InAs7O12 (P1, triclinic) by rev-vdW-DF2 -> E_form -1.27 eV per atom
AgBiSiSe4 (C2, monoclinic), C2 ordered phase by PET-OMAD-S (machine-learned potential) -> E_form -0.24 eV per atom